Calculated properties

[HSE06 ΔSCF on r2SCAN geometries] bixbyite In2O3 in Ia-3, Ga on In's site next to interstitial O, charge 0, on the In site with 6 O at 2.13 to 2.23 Å, atom: Ga with 6 O at 1.91 to 2.24 Å, part of the defect (remark: such values missed their lab check, which had only other elements): Ga 2p BE shift referenced to the gallium-on-indium defect with charge 0 = -0.08 eV